Zr2CoNi3Si4 (#115), neutral cobalt on the zirconium site (CoZr), supercell of 40 atoms
functional: DFT-PBEsol
average nearest-neighbor outward relaxation at the defect site: -0.024 Å
maximum host-atom displacement: 0.131 Å